First-principles data

We ran BLYP on rhombohedral Ba3Mg3AsP2H3 (space group R3, rhombohedral) and found that its hole effective mass m_h* harmonically averaged over directions is 0.729 m_e.
When orthorhombic MgLaNO (space group Pmc2_1, orthorhombic) is calculated with r2SCAN (remark: doubtful), the hole effective mass m_h* harmonically averaged over directions is 1.148 m_e.
We ran TASK on hexagonal AgAuAl2O4 (space group P-6m2, hexagonal) and found that its hole effective mass m_h* harmonically averaged over directions is 0.488 m_e.
When cubic LiYRhAs (space group F-43m, cubic) is calculated with LDA, the hole effective mass m_h* harmonically averaged over directions is 0.292 m_e.
We ran r2SCAN on orthorhombic GaAl2SbAs2 (space group Imm2, orthorhombic) (remark: doubtful) and found that its hole effective mass m_h* harmonically averaged over directions is 0.208 m_e.
When chalcopyrite NaPN2 (space group I-42d, tetragonal) is calculated with LDA (remark: doubtful), the hole effective mass m_h* harmonically averaged over directions is 1.494 m_e.
When orthorhombic CsRbAu2F8 (space group Imm2, orthorhombic) is calculated with r2SCAN (remark: doubtful: two programs disagree under PBEsol), the hole effective mass m_h* harmonically averaged over directions is 2.451 m_e.
We ran SCAN+rVV10 on CaBO3 (space group P1) (remark: doubtful) and found that its hole effective mass m_h* harmonically averaged over directions is 2.780 m_e.